DFT results

MACE-MPA-0 (machine-learned potential) predicts that tetragonal KNbO3 has an E − E(Pm-3m) of -10.94 meV/atom. rigid-ion Morse (force field) gives ZrTiO4 in Cmmm (+3% uniaxial strain along [001], other dimensions held) an elastic strain energy of 14.09 meV/atom and a uniaxial normal stress (compression negative) of 12.60 GPa. r²SCAN gives ordered CuAl0.5Ga0.5O2 in P-3m1, #164 a volume of 10.5 Å^3/atom. MS2 gives MgCdGa2Al2O8 in Imm2 (-2% uniaxial strain along [100]) a directional harmonic mean hole mass ⟨1/m_h*⟩⁻¹ of 1.392 m_e. rev-vdW-DF2 predicts that NiP2GeSe6 in C2, #5 has a volume of 23.2 Å^3/atom. PBE+D3(BJ) predicts that ordered SnS1.5Te0.5 in P3m1, #156 (+2.4% biaxial strain in the (0001) plane, other dimensions held) has a DOS within ~0.4 eV of E_F of 0.249 states/eV per atom, an elastic strain energy of 10.26 meV/atom and an average in-plane normal stress (+ tensile, − compressive) of 2.777 GPa. PET-OMat-S (machine-learned potential) gives YGa2 intermetallic in P6/mmm, #191 a Hill-averaged shear modulus G_H of 48.97 GPa, a modulus of elasticity (Hill average) of 118.1 GPa, a c11 of 162.3 GPa, a c12 of 46.78 GPa, a c13 of 40.86 GPa and a c33 of 71.35 GPa. PBEsol gives Cd2SSe in R-3m a crystal density of 6.613 g/cm3, a ⟨d_NN⟩ of 2.745 Å, a length of lattice vector a of 3.903 Å, a c lattice constant of 19.17 Å and an average of the 6 shortest interatomic distances from the Cd site of 2.763 Å. PBE+rVV10L gives cubic Pb2ScNbO6 in Fm-3m a directional harmonic mean hole mass ⟨1/m_h*⟩⁻¹ of 0.455 m_e. PET-MAD-S 1.6 (machine-learned potential) gives In3Al3N5P in P3m1, #156 a Hill-averaged shear modulus G_H of 56.95 GPa, a modulus of elasticity (Hill average) of 150.7 GPa, a c11 of 219.9 GPa, a c12 of 99.23 GPa, a c13 of 92.61 GPa and a c33 of 276.1 GPa. PBEsol predicts that cubic Mn3Ga in Fm-3m, #225 (remark: not the ground state) has a volume of 11.3 Å^3/atom. GW (G0W0 from PBE) gives Sc2GeSiO7 in Cm, #8 (+2.4% biaxial strain in the (010) plane) a calculated bandgap of 6.80 eV.